DFT results

Mg$_3$TiNi$_4$ in P4/mmm, Ag replacing Ni (Ag$_{Ni}$) (9-fold site), site fraction 1/16 | PBEsol | energy of substitution 0.8 eV
ordered NiSe$_{1.5}$S$_{0.5}$, 2D slab | r2SCAN | a-axis lattice constant 3.446 Å | cell parameter along the b axis 11.93 Å | geometric thickness (center to center of the outermost atoms) 2.794 Å
Ti$_2$CoPd in Cmmm | r2SCAN+rVV10 | theoretical energy band gap 0.0 eV
H$_4$MnPO$_5$F in P$\bar{1}$, neutral vacant H site (Va$_{H}$) (site 4 of 4), 24-atom supercell | PBE0-1/3 | theoretical energy separation between the highest filled and lowest empty states 4.017 eV | total spin magnetic moment of the cell 9 μ_B | largest atomic spin magnetic moment 4.646 μ_B
ordered MgHf$_{0.5}$Ti$_{1.5}$O$_5$ in Cm | MACE-MPA-0 (machine-learned potential) | compression modulus 148 GPa
Pd6Sb2P in P31m, neutral Pd vacancy (12-fold site), 27-atom cell | r2SCAN | N(E) within ~0.4 eV of E$_F$ 0.507 states/eV per atom
Ba2CdSb2 in Cmc21, (100) surface, 7.3 Å film | HSE06 | theoretical lowest direct bandgap 0.957 eV
HfPtAl in P$\bar{6}$2m, Pd replacing Pt (Pd$_{Pt}$) (next to 3 Al and 6 Hf), site fraction 1/9 | HSE06 | N(E) within ~0.4 eV of E$_F$ 0.220 states/eV per atom
RuCo$_4$Ni (110) in Amm2, slab thickness = 4.3 Å | r2SCAN | theoretical energy band gap 0.0 eV
Cu8P in I4/mmm, neutral P-on-Cu antisite (next to 10 Cu and 2 P), 27-atom cell, P-rich | vdW-DF (remark: doubtful: it includes the strain energy of another functional's geometry) | formation enthalpy 1.0 eV
LaPt4Zn2Al in R-3m, neutral Pt-on-La antisite, 32-atom cell, from the pure elements | HSE06 (remark: doubtful: it includes the strain energy of another functional's geometry) | formation enthalpy 4.0 eV
SrRhO$_6$At (11$\bar{2}$0) in P312, slab thickness = 5.4 Å | HSE03 | theoretical lowest direct bandgap 2.163 eV
wolframite-type ScTaO$_4$, Cr replacing Sc (Cr$_{Sc}$), site fraction 1/4 | PBEsol | energy of substitution 4.7 eV
ordered Ba$_{0.75}$Ca$_{0.25}$MgBi$_2$ in I4mm | LDA (remark: doubtful: it includes the strain energy of another functional's geometry) | formation energy referenced to the P4/nmm phases of BaMgBi$_2$ and CaMgBi$_2$ 9.106 meV per atom
Se2S in P21, Sb substituting for Se (site 2 of 2), 1 in 24 | r2SCAN+D3(BJ) | total spin magnetic moment of the cell 1 μ_B | largest atomic spin magnetic moment 0.290 μ_B
ScZrPd$_6$ in P4/mmm, Hf replacing Zr (Hf$_{Zr}$), site fraction 1/4 | r2SCAN | a-axis lattice constant 3.984 Å | unit-cell edge length c 7.985 Å | average distance from the dopant site to its 12 nearest neighbors 2.806 Å | relative variation of the volume per atom -0.209 %
Na$_2$PtI$_6$ in R$\bar{3}$, 2D slab, 2-layer stack | r2SCAN+D3(BJ) | E$_{vac}$ − E$_{VBM}$ 6.6 eV
ordered AlP$_{0.5}$As$_{0.25}$Sb$_{0.25}$ in I$\bar{4}$, neutral antisite Al on the As sublattice (Al$_{As}$), vs. pure elements, 40 atoms/cell | LAK (remark: doubtful: it includes the strain energy of another functional's geometry) | formation enthalpy 3.8 eV
Ti$_2$Mo$_3$Si$_4$ (100) in P2$_1$/c, slab thickness = 12.3 Å | PET-OMAD-S (machine-learned potential) | specific surface energy 2.1 J/m²
Pb$_2$CdS$_3$ (100) in Imm2, slab thickness = 6.3 Å | r2SCAN (remark: doubtful) | work function φ 4.4 eV
Sc$_5$Zn$_4$Al (101) in P4/mmm, slab thickness = 9.7 Å | HSE06 | theoretical energy band gap 0.0 eV
ordered Cd$_{0.25}$Zn$_{0.75}$S in Cm, neutral vacant S site (Va$_{S}$) (site 3 of 4), vs. pure elements, 32 atoms/cell | r2SCAN+D3(BJ)-ATM | formation enthalpy 4.4 eV
KVS2O8 in R-3, F substituting for O (4-fold site), 1 in 32 | LC-ωPBE | theoretical energy separation between the highest filled and lowest empty states 2.894 eV | total spin magnetic moment of the cell 9 μ_B | largest atomic spin magnetic moment 1.938 μ_B
spinel MgV$_2$O$_4$ in Fd$\bar{3}$m, Ru replacing Mg (Ru$_{Mg}$), site fraction 1/4 | PBEsol (remark: not the ground state; doubtful) | a-axis lattice constant 8.369 Å | average distance from the dopant site to its 4 nearest neighbors 2.046 Å | relative variation of the volume per atom 0.930 %
K$_2$CdGeSe$_4$ (100) in I$\bar{4}$2m, slab thickness = 4.0 Å | r2SCAN+D3(BJ) | E$_{vac}$ − E$_{VBM}$ 5.7 eV
AlB$_2$PAs$_2$ (100) in Imm2, slab thickness = 8.8 Å | SCAN | EA 4.7 eV
ZrTi$_3$Nb$_3$ (010) in P2$_1$/m, slab thickness = 11.8 Å | HSE06 | work function φ 4.4 eV
CaCuF$_5$ in C2/c, Na replacing Ca (Na$_{Ca}$), site fraction 1/4 | r2SCAN (remark: not the ground state) | energy of substitution 7.0 eV
NaTiS$_2$, film with its surfaces parallel to the (11$\bar{2}$0) planes, roughly 10 Å in thickness, outermost Na sites occupied by Ag | LDA | theoretical energy band gap 0.0 eV
CoPt5Ni4 in P4/mmm, Zn substituting for Pt (site 2 of 3), 10% Zn | PBEsol+DMFT | highest long-lived on-site d-electron moment in the paramagnetic (PM) phase 1.311 μ_B | max. d-shell μ$_{inst}$ 1.827 μ_B
TiMo$_3$Se$_5$Te$_3$ in P1 | r2SCAN+rVV10 | a-axis lattice constant 3.339 Å | cell parameter along the b axis 6.008 Å | unit-cell edge length c 14.08 Å
Ba$_2$Ca$_7$ (10$\bar{1}$1) in P$\bar{3}$1m, slab thickness = 10.1 Å | SevenNet-l3i5 (machine-learned potential) | specific surface energy 0.2 J/m²